DFT results

Within HSE06, TaMoRuCo4Rh [Amm2] is found to have a mean atomic volume of 12.2 Å3/atom.

Within rev-vdW-DF2, hexagonal Hf3Zr3MnSn2 [P-62m, #189] (remark: doubtful: it includes the strain energy of another functional's geometry) is found to have a heat of formation of -0.38 eV/atom.

Within PBEsol, a (110) thin film of IrRhZnSn (about 9 Å thick) is found to have a DOS near E_F (about ±0.2 eV) of 0.560 states/eV per atom.

Within LDA, a rhombohedral CuGePSe(11-20) slab [R3m, #160] (13.4 Å film) (remark: doubtful: it includes the strain energy of another functional's geometry) is found to have an E_surf of 0.70 J/m².

Within r²SCAN, a tetragonal Hf8Sn(110) slab [I4/mmm, #139] (13.4 Å film) is found to have an E_surf of 2.10 J/m².

a tetragonal CsCo2S2(101) slab [I4/mmm, #139] (10.7 Å film) was studied in BLYP, where its calculated E_gap equals 0.00 eV.

trigonal Ba2Sr7 [P-3m1, #164] was studied in MACE-MPA-0 (machine-learned potential), where its Hill shear modulus equals 4.24 GPa, its E_VRH equals 11.31 GPa, its elastic stiffness c11 equals 22.83 GPa, its elastic stiffness c12 equals 7.13 GPa, its elastic stiffness c13 equals 3.56 GPa and its elastic stiffness c33 equals 26.63 GPa.

Silicon-site bismuth (Bi_Si) in trigonal Mg2SiO4 [P-3m1, #164] (1 in 6) was studied in WC (remark: doubtful: it includes the strain energy of another functional's geometry), where its energy of substitution equals 7.80 eV.

Within PBEsol, rhombohedral Hf3ZrSe4H8 [R3m, #160] (remark: doubtful: the gap is so narrow that the bands may be inverted) is found to have a hole eff. mass (directional harmonic avg.) of 0.049 m₀.

Within vdW-DF-cx, the (110) surface of VS [Pnma] (4.1 Å film) is found to have a calculated E_gap of 0.00 eV.

The (010) surface of Ni3Cu7 [C2/m] (3.5 Å film) was studied in r²SCAN+rVV10, where its E_vac − E_F equals 4.92 eV.

A neutral vacancy on the copper sublattice (V_Cu) (site 2 of 2) in monoclinic YCuAl2 [C2/m, #12] (36-atom cell, from the pure elements) was studied in r²SCAN+SOC (remark: doubtful: it includes the strain energy of another functional's geometry), where its defect formation enthalpy ΔH_f equals 1.06 eV.